Sn2C3Si3 [P3m1], at 2 GPa / DFT-PBEsol / near-Fermi-level density of states (DOS, window half-width ≈ 0.2 eV) 0.089 states/eV per atom
face-centered cubic Pd / DFT (LDA) / near-Fermi-level density of states (DOS, window half-width ≈ 0.2 eV) 2.055 states/eV per atom / Fermi-surface average of vF 3.065 10⁵ m/s / Hill shear modulus 62.66 GPa / Young's modulus (Voigt–Reuss–Hill average) 172.0 GPa / C11 271.9 GPa / C12 200.8 GPa [lab value: shear modulus = 44 GPa (fcc), Young's modulus = 123 GPa (polycrystal, conventional grain size), C11 = 227.1 GPa (fcc, 298 K), C12 = 176 GPa (fcc, 298 K)]
Hf2Nb3CN4 [Cm], +1.5% [001]/[010] shear strain / DFT-PBEsol / near-Fermi-level density of states (DOS, window half-width ≈ 0.2 eV) 0.361 states/eV per atom / energy relative to the unstrained structure 1.673 meV/atom / τ_shear 3.216 GPa
TaWMo2P4 [P3m1] / DFT-PBE / near-Fermi-level density of states (DOS, window half-width ≈ 0.2 eV) 0.798 states/eV per atom
lead tungsten sulfide Pb3WS6 [Fm-3m] / revPBE (remark: doubtful) / near-Fermi-level density of states (DOS, window half-width ≈ 0.2 eV) 0.300 states/eV per atom
Ti2GeO [Cmmm] / DFT-PBE / near-Fermi-level density of states (DOS, window half-width ≈ 0.2 eV) 0.353 states/eV per atom / Fermi-surface average of vF 3.448 10⁵ m/s
intermetallic MnRuCo2Pb2 [P-3m1], uniaxially strained by +0.75% along [1-100] / DFT-PBE / near-Fermi-level density of states (DOS, window half-width ≈ 0.2 eV) 0.588 states/eV per atom / degree of spin polarisation around EF 14.28 % / maximum site-projected spin moment 3.482 Bohr magnetons / energy relative to the unstrained structure 0.326 meV/atom / σ_uniaxial (tensile > 0) 0.896 GPa
ordered CdS0.5Se0.5 [P4/mmm], starting from the P4/mmm structure / revPBE (remark: doubtful) / near-Fermi-level density of states (DOS, window half-width ≈ 0.2 eV) 0.084 states/eV per atom
strontium zirconium niobium oxide Sr2ZrNbO6 [P4/mmm] / DFT (LDA) / near-Fermi-level density of states (DOS, window half-width ≈ 0.2 eV) 0.228 states/eV per atom
TiPdSi2 [Pmn21], +2% uniaxial strain along [100] / DFT-PBEsol / near-Fermi-level density of states (DOS, window half-width ≈ 0.2 eV) 0.448 states/eV per atom
tetragonal WSi2 [I4/mmm] / LDA (VWN) / near-Fermi-level density of states (DOS, window half-width ≈ 0.2 eV) 0.086 states/eV per atom
gallium antimonide GaSb [Immm] / DFT-PBEsol / near-Fermi-level density of states (DOS, window half-width ≈ 0.2 eV) 0.389 states/eV per atom / Fermi-surface average of vF 12.18 10⁵ m/s / total energy per atom referenced to the wurtzite (B4) structure 122.2 meV/atom
intermetallic Co3Cu4Al [P3m1] / PW91 / near-Fermi-level density of states (DOS, window half-width ≈ 0.2 eV) 0.586 states/eV per atom / degree of spin polarisation around EF -43.70 % / maximum site-projected spin moment 1.657 Bohr magnetons
tungsten molybdenum silicide W2MoSi6 [C2/m], (001) plane strained biaxially by +1% / DFT-PBEsol (remark: doubtful: the average over energy may be far from the value at the Fermi level itself, and can even change the other way) / near-Fermi-level density of states (DOS, window half-width ≈ 0.2 eV) 0.088 states/eV per atom
NbTi3Si2Ge2 [Pmmm], at a pressure of 2.5 GPa / rSCAN / near-Fermi-level density of states (DOS, window half-width ≈ 0.2 eV) 0.538 states/eV per atom
alpha-CsCrCl3, spin-restricted / DFT-PBE / near-Fermi-level density of states (DOS, window half-width ≈ 0.2 eV) 1.967 states/eV per atom
NbCu [R-3m] / LDA+SOC / near-Fermi-level density of states (DOS, window half-width ≈ 0.2 eV) 0.899 states/eV per atom
tin molybdenum selenide SnMoSe4 [P2/m] / DFT-PBEsol / near-Fermi-level density of states (DOS, window half-width ≈ 0.2 eV) 0.557 states/eV per atom
In2S2Se [P-3m1] / r2SCAN+D3(BJ) / near-Fermi-level density of states (DOS, window half-width ≈ 0.2 eV) 0.201 states/eV per atom
ordered Zr0.25Ti0.75Si [Pm] / revTPSS / near-Fermi-level density of states (DOS, window half-width ≈ 0.2 eV) 0.308 states/eV per atom
Heusler Rh2CuSn [Fm-3m], +3.6% biaxial strain in the (001) plane, other dimensions held / DFT-PBEsol / near-Fermi-level density of states (DOS, window half-width ≈ 0.2 eV) 0.415 states/eV per atom / Fermi-surface average of vF 4.924 10⁵ m/s / energy relative to the unstrained structure 44.70 meV/atom / mean in-plane stress σ∥ (positive = tensile) 12.74 GPa
4H-Ag [P63/mmc], +4.5% [0001]/[11-20] shear strain / SCC-DFTB (tight binding) (remark: doubtful: the differences between the cells may be largely numerical noise or rounding) / near-Fermi-level density of states (DOS, window half-width ≈ 0.2 eV) 0.342 states/eV per atom
intermetallic PdMg [R-3m] / DFT-PBEsol / near-Fermi-level density of states (DOS, window half-width ≈ 0.2 eV) 0.375 states/eV per atom / Hill shear modulus 30.45 GPa / Young's modulus (Voigt–Reuss–Hill average) 82.98 GPa / total energy with respect to the CsCl structure type 214.2 meV/atom / Hill-averaged Poisson ratio 0.362 / speed of sound (longitudinal, polycrystalline) 4.571 km s⁻¹
gold bismuth antimonide AuBi2Sb2 [Aea2], fixed AuSn2Sb2 cell / RPBE (remark: doubtful) / near-Fermi-level density of states (DOS, window half-width ≈ 0.2 eV) 0.480 states/eV per atom
molybdenum silicide MoSi [Cmmm], fixed TiSi cell / PBE+SOC / near-Fermi-level density of states (DOS, window half-width ≈ 0.2 eV) 0.916 states/eV per atom
intermetallic FeCoPdCu [Pmmm] / DFT (LDA) / near-Fermi-level density of states (DOS, window half-width ≈ 0.2 eV) 0.859 states/eV per atom / Fermi-surface average of vF 2.925 10⁵ m/s / degree of spin polarisation around EF -60.20 % / maximum site-projected spin moment 2.842 Bohr magnetons
WHfS2Te2 [P-6m2], (0001) plane strained biaxially by -2% / vdW-DF-C09 / near-Fermi-level density of states (DOS, window half-width ≈ 0.2 eV) 0.514 states/eV per atom
MoSi2-type Hf2Cu / PBE+SOC / near-Fermi-level density of states (DOS, window half-width ≈ 0.2 eV) 0.481 states/eV per atom / Fermi-surface average of vF 3.968 10⁵ m/s
chromium titanium hafnium nitride CrTi2HfN4 [Pmmm], (001) plane strained biaxially by +1% / DFT-PBEsol / near-Fermi-level density of states (DOS, window half-width ≈ 0.2 eV) 0.394 states/eV per atom / degree of spin polarisation around EF -5.61 % / maximum site-projected spin moment 1.824 Bohr magnetons / energy relative to the unstrained structure 3.296 meV/atom / mean in-plane stress σ∥ (positive = tensile) 5.630 GPa
tantalum nitride TaN [P63mc] / DFT-PBE / near-Fermi-level density of states (DOS, window half-width ≈ 0.2 eV) 0.211 states/eV per atom
YCo5 [P6/mmm], -1% biaxial strain in the (0001) plane / DFT (LDA) / near-Fermi-level density of states (DOS, window half-width ≈ 0.2 eV) 1.739 states/eV per atom / degree of spin polarisation around EF -62.51 % / maximum site-projected spin moment 1.393 Bohr magnetons [lab value: unstrained YCo5 (CaCu5 type, P6/mmm): ordered moment = 1.72 μB (for Co, 3g site, neutron diffraction)]
PbRuO3 [Pm-3m] / DFT (LDA) / near-Fermi-level density of states (DOS, window half-width ≈ 0.2 eV) 0.928 states/eV per atom / degree of spin polarisation around EF 3.37 % / maximum site-projected spin moment 0.345 Bohr magnetons